Q: What does PBEsol give for a Xe_i (q = 0) center in monoclinic Rb2KYF6 (40-atom cell, from the pure elements)?
A: The formation energy is 1.58 eV.

Task: estimate the vdW-DF-C09 result for SbH4I [P4/nmm].
Answer: stiffness matrix element C44 16.57 GPa, maximum phonon frequency at Γ (simulation cell) 1840 cm-1 and polycrystalline Poisson's ratio ν (Hill average) 0.301

Task: estimate the vdW-DF2 result for a Si_Ge (q = 0) center (site 4 of 7) in ordered Sn0.1875Ge0.4375Si0.375 [R3m, No. 160] (48-atom cell, from the pure elements) (remark: doubtful: it includes the strain energy of another functional's geometry).
Answer: formation energy -0.04 eV

Q: What does HSE06 give for the (100) surface of ordered NiGe0.25Si0.75 [Pmn21, No. 31] (8.3 Å film)?
A: The work function φ is 4.82 eV.

Task: estimate the LDA result for a Pb_Sb center in a sheet of ScSbSe3 (1 in 4) (remark: doubtful).
Answer: work function φ 6.06 eV

Task: estimate the r2SCAN result for the (100) surface of zirconium platinum silicide (Zr2PtSi2) [Immm, No. 71] (5.7 Å film).
Answer: N(E) within ~0.2 eV of EF 0.667 states/eV per atom

Q: What does HSE06 give for InFeB2O6 [R-3] (remark: not the ground state)?
A: The calculated widest band gap in the vicinity of the Fermi level is 3.423 eV, the calculated E_LUMO − E_HOMO is 3.423 eV and the highest spin moment of any atom is 4.287 μB.

Q: What does r2SCAN give for V substituting for Cd (site 1 of 6) in MgCd6Te7 [R3m] (1 in 18)?
A: The cell length a is 4.622 angstrom, the lattice parameter c is 79.24 angstrom, the average nearest-neighbor distance at the 4-coordinate dopant site is 2.762 angstrom and the relative change in mean atomic volume is -0.509 %.